Task: estimate the r2SCAN result for an In atom (bonded to 5 O; to 6 O without the defect; 2.57 Å from the defect) at an O vacancy holding two H (charge 0; as two H on metals; the missing O was bonded to 3 In and 1 Zn; nearest metals In at 2.0 Å, In at 2.1 Å, Zn at 2.5 Å, In at 2.6 Å and Zn at 3.2 Å) in amorphous In-Ga-Zn oxide (In:Ga:Zn = 2:1:3) (remark: not checked against measurements; a learned potential made the glass; with the core hole its sign may differ).
Answer: In 1s binding energy shift without final-state effects, relative to the In average in the defect-free film 0.42 eV and In 1s binding energy shift in the initial-state approximation, relative to the same atom without the defect 0.32 eV

Q: What does PBEsol on rescaled r²SCAN geometries give for an isolated [10-10] wire in vacuum, 0.79 nm in diameter, of Al3Ir in P63/mmc, No. 194 (24 atoms per unit cell, composition Al18Ir6)?
A: The DOS at E_F is 0.461 states/(eV atom).

Q: What does r2SCAN give for a Zn atom (neighbours O at 1.93, 1.94 and 1.94 Å; H at 1.66 Å; nearest metal Zn at 2.80 Å; 1.66 Å from the defect) at an O vacancy with one H 2.4 Å away (charge -1; as H on metal; the missing O was bonded to 3 In and 1 Ga; the metals nearest to the vacant site are Ga at 1.4 Å, In at 1.9 Å, In at 2.1 Å, In at 2.5 Å and Ga at 3.4 Å) in amorphous-phase InGaZnO4 (remark: not checked against measurements; a learned potential made the glass; it may ionize in a larger cell; metals trap two of the electrons, and in HSE06 such forms are almost never as stable as charge +1; without the cell's charged background, about 0.2 eV higher per unit of positive charge; with the core hole its sign may differ)?
A: The Zn 1s binding energy shift without final-state effects, relative to the Zn average in the defect-free film is 0.46 eV and the Zn 1s binding energy shift in the initial-state approximation, relative to the same atom without the defect is -0.28 eV.

Task: estimate the ωB97M-V/C-PCM//B3LYP-D4 result for the aqueous oxidation of the Si-Ge bond of Si(OH)-Ge at a corner of a ten-atom cage cut from silicon and capped with H, as on a (111) face, with Si elsewhere (a cluster model of SiGe) by H2O2 (3 extra explicit H2O, [etchant] = 1 M, multistep oxidation pathway) (remark: this method missed its lab check; in ωB97M-V/SMD it lies below a neighboring minimum, so is no barrier from that side).
Answer: first transition-state free energy with respect to infinitely separated reactants (silicon–oxygen bond formation and hydrogen transfer, 25 °C) 73.3 kJ/mol

Task: estimate the r2SCAN result for vanadium at the coincidence-lattice interface of copper (111) with the titanium-terminated (111) face of TiN (one solute per 0.66 nm² of interface, lattice-matched at 4:3 surface cells with a 30° twist, mismatch strain of -2.4% and -2.4% taken up by TiN) (remark: not checked against measurements; an idealized interface, with no sites tried inside the TiN; the conductor would break within itself first).
Answer: free-surface segregation energy of a solute from a substitutional site in bulk Cu to the TiN fracture surface (negative if bound) -0.10 eV

Task: estimate the r2SCAN result for a periodically ordered alloy containing 1 Ge_Mo per 16 Mo lattice sites in molybdenum (Mo) in Im-3m, No. 229 (charge-neutral Mo15Ge cell with Pm-3m symmetry, uniaxial tensile loading along [100], all other stress components relaxed to zero).
Answer: transverse strain ε_[010] under an applied tensile strain of 1% -0.3 %, transverse strain ε_[010] under an applied tensile strain of 2.5% -0.7 %, transverse strain ε_[010] under an applied tensile strain of 5% -1.4 %, transverse strain ε_[010] under an applied tensile strain of 7.5% -2.1 %, transverse strain ε_[010] under an applied tensile strain of 10% -2.8 % and transverse strain ε_[010] under an applied tensile strain of 12.5% -3.6 %

Q: What does harmonic transition-state theory on optB88-vdW//rev-vdW-DF2 give for the reaction Ni(CH2CHCH2)(Cp)* → Ni(cyclo[CCHCHCHCH])(CH2CHCH2)* + H* on Ni/Si-terminated NiSi(111) precovered with 2.6 N(CH3)2 per nm² (cell cross-section 1.16 nm^2) (remark: the same calculation in rev-vdW-DF2 missed its lab check on clean surfaces' barriers; the barrier may be too high, as the path starts above the reactants' lowest state; the layer rearranges into a higher form than its reference, and a lower one may exist; any barrier to entering the layer is left out; may be too fast, as any rise to the separated fragments isn't counted)?
A: The log10 of the reactive sticking coefficient at 300 °C, neglecting site blocking by the layer is -3.3.

Task: estimate the scalar-relativistic ωB97M-V result for an isolated pair of neutral Tc and Re atoms (lowest electronic state found, head-on collision, by centre-of-mass energy) (remark: not checked against measurements).
Answer: minimum approach distance at an energy of 300 eV 0.943 Å, minimum approach distance at an energy of 1000 eV 0.717 Å and minimum approach distance at an energy of 3000 eV 0.528 Å

Q: What does LAK on r²SCAN geometries give for a Ga atom (bonded to 4 O; 2.77 Å from the defect) at interstitial H (charge -1; as H on metal; nearest metals Ga at 1.7 Å, In at 1.9 Å, Ga at 2.8 Å, Ga at 3.0 Å and Ga at 3.0 Å) in amorphous In-Ga-Zn oxide (In:Ga:Zn = 2:3:1) (remark: such values missed their lab check; a learned potential made the glass; usually not the lowest form at this charge)?
A: The ⁷¹Ga quadrupole coupling C_Q (eQV_zz/h) is -11.9 MHz.

Task: estimate the r²SCAN with semicore states result for an O atom (bonded to 1 In and 2 Ga at 1.83 to 2.16 Å) in amorphous In-Ga oxide (In:Ga = 2:1) (defect-free, quenched sample 7) (remark: such values missed their lab check; a learned potential made the glass).
Answer: ¹⁷O NMR quadrupolar coupling parameter C_Q 2.23 MHz

Q: What does LDA give for a bilayer of HfSSe (S-Hf-Se from the bottom) on HfS2 in AbC CbA stacking (sites lettered from the bottom, anions in capitals, strained to a common lattice) (remark: not checked against measurements)?
A: The relative energy ΔE (reference: AbC AcB stacking) is 45.56 meV per unit cell, the distance from the top atomic plane of the lower layer to the bottom atomic plane of the upper layer is 3.367 Å and the electrostatic potential offset between vacuum plateaus (top minus bottom) is -34.9 mV.

Task: estimate the PBEsol ΔSCF on r²SCAN+rVV10 geometries result for a C atom (bonded to 3 H and Si; one of 3 alike) of intact adsorbed SiMe3(NMe2) on hydroxylated wurtzite ZnO(0001), with 5.6 bridging OH per nm² (coverage 0.92 per nm²) (remark: its lab check passed, but had no case like this; the slab has an unscreened polarization field; the slab's own field lowers the top's lines by roughly 0.2 eV against the substrate's; a bond of the surface opens).
Answer: BE(C 1s) relative to E_vac of the surface prior to adsorption (single-line experimental calibration) 288.39 eV

Q: What does DD-r²SCAN give for the Mg–Hf complex (Mg_Si–Hf_Si) in beta-silicon nitride (M_tot = 0 μ_B at q = 0, M_tot = 1 μ_B at q = -1) (remark: such values missed their lab check)?
A: The energy released on relaxing charge state -1 from the equilibrium geometry of charge state 0 to its own is 3.80 eV.

Task: estimate the binary-encounter-Bethe (BEB) theory on G0W0 levels//ωB97X-D3(BJ) result for gaseous BMe3 (name: trimethylborane) (remark: not checked against measurements).
Answer: total electron-impact ionization cross section at 100 eV 11.4 Å², total electron-impact ionization cross section at 200 eV 8.84 Å², total electron-impact ionization cross section at 500 eV 5.10 Å² and total electron-impact ionization cross section at 1000 eV 3.07 Å²

Q: What does B3LYP-D4/C-PCM give for the second intermediate in the aqueous cleavage of the Si-Si bond of Si(OH)3-SiH(SiH3)2 (a cluster model of silicon) by F⁻ (3 further explicit waters, etchant at 1 mol/L, associative path; at this point: with the bond broken and a new group on the center)?
A: The Si-Si bond distance (bond to the leaving group) is 4.307 Å, the Si–F bond distance (new bond) is 1.614 Å and the angle between the newly formed bond and the leaving-group bond is 123 deg.

Q: What does r2SCAN give for Bi on Ta's site in amorphous Ru50Ta50 (mean over sites) (remark: this method missed its lab check; a learned potential made the glass; only 2 sites gave a value; sites were chosen for an easy hop of the host's atom)?
A: The difference in vacancy-mediated diffusion activation energy from Ta self-diffusion, taken as barrier difference less vacancy binding energy is -1.05 eV.